{"formula": "In2AlGa3As6", "sg": "C2", "xc": "HSE03", "remark": "doubtful: it includes the strain energy of another functional's geometry", "energy of mixing from InGa2As3 and InAl2As3 in the I-4m2 structure [meV/atom]": 1.169}